Crystal & System & Functional & Remark & +1/0 trap level above the valence band edge of 4H-SiC [eV] & 0/-1 trap level above the valence band edge of 4H-SiC [eV] \\
\hline
interstitial H close to the interfaces between SiO₂ and both polar basal faces of 4H-SiC (model 3) & 2.0 Å into a-SiO₂ from interface 2 (C-face 4H-SiC(0001̄)/SiO₂), coordinated by 1 C in charge state +1, by 1 C in charge state -1 & TASK & one site in one model; a metastable level in HSE06; includes a wider rearrangement of the stack; its rebonding leaves an atom further out short of a bond; the H stays a proton, with its electrons on the stack's own atoms; its depth differs with its charge; the same calculation in HSE06 missed its lab check & 0.61 & 0.41 \\